WSe2/In2S3 heterobilayer with polar α-In2Se3-type In2S3, 2×2 on √3×√3 cells, rotated by 30°, the polar layer strained to fit
functional: r2SCAN+rVV10
remark: not checked against measurements
biaxial strain of the α-In2Se3-type In2S3 layer: -1.38 %
biaxial strain of the WSe2 layer: 0.00 %